Simulation summary

Compound  Space group  Method  Remark  Mixing energy relative to Ru$_2$Si$_3$ and Ni$_2$Si$_3$ in the P$\bar{4}$c2 structure [meV per atom]
Ni5Ru3Si12  C222  DFT (r2SCAN)  doubtful: the cell and its end members may not have kept one structure  73.42